{"formula": "Ti4C3", "sg": "R3m", "case": "fixed Mo4C3 cell", "xc": "DFT-r2SCAN", "density of states within about 0.2 eV of the Fermi level [states/eV per atom]": 0.501}
{"formula": "NaIrF6", "sg": "R-3", "case": "[1-100] axis strained uniaxially by -1.5%", "xc": "DFT-r2SCAN", "remark": "doubtful: two programs disagree under PBEsol", "volume [Å³ per atom]": 14}
{"formula": "La2Cu2I", "sg": "P-6m2", "case": "fixed La2Ni2I cell", "xc": "SCAN", "calculated band gap [eV]": 0.0}
{"formula": "InSbS3", "sg": "C2/m", "case": "under biaxial strain of +1% in the (100) plane, other dimensions fixed", "xc": "r2SCAN+D3(BJ)", "calculated band gap [eV]": 1.3}
{"formula": "TaSnSe2", "sg": "P-6m2", "xc": "DFT-HSE06", "volume [Å³ per atom]": 23}
{"formula": "CoAuCu", "sg": "P3m1", "xc": "r2SCAN+rVV10", "magnetic moment [μB per atom]": 0.6}
{"formula": "La3Ni2Au", "sg": "P4/mmm", "xc": "DFT-r2SCAN", "density of states within about 0.2 eV of the Fermi level [states/eV per atom]": 0.869}
{"formula": "Ba2SrRuO6", "sg": "I4/m", "case": "-1.5% (001) biaxial strain", "xc": "DFT-PBEsol", "remark": "not the ground state", "density of states within about 0.2 eV of the Fermi level [states/eV per atom]": 0.507, "spin polarisation near the Fermi level [%]": 89.70, "largest spin moment on one atom [μB]": 1.040, "energy relative to the unstrained cell [meV/atom]": 3.967, "mean in-plane stress, positive in tension [GPa]": -2.981}
{"formula": "ZrGe5N8", "sg": "R-3m", "xc": "DFT-r2SCAN", "lattice constant a [Å]": 5.947, "lattice constant c [Å]": 14.59, "density [g/cm³]": 6.315, "mean distance to the nearest neighbour [Å]": 1.944}
{"formula": "NiPt3", "sg": "R-3m", "xc": "DFT-PBEsol", "density [g/cm³]": 19.12, "mean distance to the nearest neighbour [Å]": 2.704, "mean distance from Ni to its 12 nearest neighbours [Å]": 2.704}
{"formula": "Hf2TaIn", "sg": "P4/mmm", "xc": "DFT-PBEsol", "bulk modulus [GPa]": 123}
{"formula": "Al3BN4", "sg": "P-43m", "case": "under an applied pressure of 4.5 GPa", "xc": "DFT-PBEsol", "volume [Å³ per atom]": 9}
{"formula": "HfNb3Ru2Zn2", "sg": "I4mm", "xc": "DFT-PBEsol", "density of states within about 0.4 eV of the Fermi level [states/eV per atom]": 0.783, "shear modulus (Hill average) [GPa]": 70.09, "Young's modulus (Hill average) [GPa]": 186.0, "highest zone-centre vibration of the computed cell [cm⁻¹]": 226.7, "Poisson's ratio (Hill average)": 0.327, "longitudinal speed of sound in a polycrystal [km/s]": 5.159}
{"formula": "Pb2Sn3HgS6", "sg": "Cm", "xc": "vdW-DF2", "formation energy [eV per atom]": -0.5}
{"formula": "VIr3Al2", "sg": "P4/mmm", "xc": "HISS", "density of states within about 0.4 eV of the Fermi level [states/eV per atom]": 0.305}
{"formula": "BaHfAs2", "sg": "R-3m", "xc": "DFT-HSE06", "bulk modulus [GPa]": 69}
{"formula": "InAl2B2As5", "sg": "R3m", "case": "+3.38% shear strain between [11-20] and [0001]", "xc": "PET-OMat-S (machine-learned potential)", "lowest optical phonon at the zone centre (negative if imaginary) [cm⁻¹]": 35.31}
{"formula": "bismuth phosphate (BiPO4)", "sg": "Cmcm", "xc": "PBE0", "calculated smallest direct gap [eV]": 6.240}
{"formula": "BeCdHg2Te4", "sg": "P-42m", "xc": "DFT-r2SCAN", "hole mass (harmonic mean over directions) [m_e]": 0.174}
{"formula": "CdAlBiS", "sg": "R3m", "xc": "DFT (LDA)", "volume [Å³ per atom]": 27}
{"formula": "FeRuRh10", "sg": "C2/m", "xc": "DFT-HSE06", "remark": "not the ground state", "magnetic moment [μB per atom]": 0.5}
{"formula": "NbMo2Ru", "sg": "Ama2", "xc": "DFT-HSE06", "volume [Å³ per atom]": 16}
{"formula": "CaZrBi2", "sg": "R-3m", "xc": "DFT-HSE06", "elastic constant C13 [GPa]": 39.75, "elastic constant C33 [GPa]": 80.41, "elastic constant C44 [GPa]": 41.88, "Poisson's ratio (Hill average)": 0.265, "longitudinal speed of sound in a polycrystal [km/s]": 3.475, "transverse speed of sound in a polycrystal [km/s]": 1.966}
{"formula": "Cu2CdGeTe4", "sg": "I-42m", "case": "[001] axis strained uniaxially by +1.6%", "xc": "AM05", "energy relative to the unstrained cell [meV/atom]": 0.811, "uniaxial stress, positive in tension [GPa]": 0.605}